* Se (elemental selenium) (space group P3121), neutral V(Se), periodic cell with 27 atoms: PBE+D3(BJ) mean outward relaxation of the nearest neighbours around the defect -0.117 Å, greatest distance moved by any host atom 0.151 Å
* cubic diamond (carbon), neutral V(C), periodic cell with 54 atoms: PBEsol mean outward relaxation of the nearest neighbours around the defect 0.120 Å, greatest distance moved by any host atom 0.120 Å
* Sc3BiO6 (space group R3), neutral V(Sc) (site 1 of 3), periodic cell with 40 atoms: PBEsol mean outward relaxation of the nearest neighbours around the defect 0.216 Å, greatest distance moved by any host atom 0.392 Å
* 3C-carborundum (space group F-43m), neutral V(C), periodic cell with 32 atoms: r2SCAN mean outward relaxation of the nearest neighbours around the defect -0.014 Å, greatest distance moved by any host atom 0.014 Å
* B2Al3P4As (space group R3m), neutral B(Al) (site 3 of 3), periodic cell with 40 atoms: r2SCAN mean outward relaxation of the nearest neighbours around the defect -0.246 Å, greatest distance moved by any host atom 0.274 Å
* ordered Al0.5Ga0.5P (space group P-4m2), neutral V(Al), periodic cell with 32 atoms: PBEsol mean outward relaxation of the nearest neighbours around the defect -0.134 Å, greatest distance moved by any host atom 0.135 Å
* ZrCr2N3 (space group Fmmm), neutral V(Zr), periodic cell with 24 atoms: PBEsol mean outward relaxation of the nearest neighbours around the defect 0.047 Å, greatest distance moved by any host atom 0.218 Å
* WMoSeTe3 (space group Cm), neutral Se-on-W antisite (next to 3 Se and 3 Te), 24-atom cell: rev-vdW-DF2 mean outward relaxation of the nearest neighbours around the defect 0.211 Å, greatest distance moved by any host atom 0.586 Å
* Ag6InSn (space group P4/mmm), neutral V(Ag) (next to 8 Ag and 4 In), periodic cell with 32 atoms: PBE mean outward relaxation of the nearest neighbours around the defect -0.038 Å, greatest distance moved by any host atom 0.040 Å
* Au5Sn (space group R32), neutral V(Sn), periodic cell with 24 atoms: PBE mean outward relaxation of the nearest neighbours around the defect -0.085 Å, greatest distance moved by any host atom 0.095 Å
* TaAl (space group P4/mmm), neutral Al(Ta), periodic cell with 32 atoms: PBEsol mean outward relaxation of the nearest neighbours around the defect -0.014 Å, greatest distance moved by any host atom 0.065 Å
* ordered Si0.5Ge0.5 (space group P21), neutral V(Si) (site 1 of 8), periodic cell with 32 atoms: r2SCAN mean outward relaxation of the nearest neighbours around the defect -0.130 Å, greatest distance moved by any host atom 0.232 Å
* Nb2S3Se (space group P3m1), neutral S vacancy (site 1 of 3), 24-atom cell: PBE+D3(BJ) mean outward relaxation of the nearest neighbours around the defect 0.152 Å, greatest distance moved by any host atom 0.414 Å
* SnGe5N8 (space group F-43m), neutral Ge vacancy (6-fold site), 28-atom cell: PBE mean outward relaxation of the nearest neighbours around the defect 0.151 Å, greatest distance moved by any host atom 0.182 Å
* Cu2NF (space group P-4m2), neutral V(N), periodic cell with 32 atoms: PBE mean outward relaxation of the nearest neighbours around the defect -0.208 Å, greatest distance moved by any host atom 0.554 Å
* ScRuP (space group P-62m), neutral V(Ru), periodic cell with 27 atoms: PBE mean outward relaxation of the nearest neighbours around the defect -0.014 Å, greatest distance moved by any host atom 0.069 Å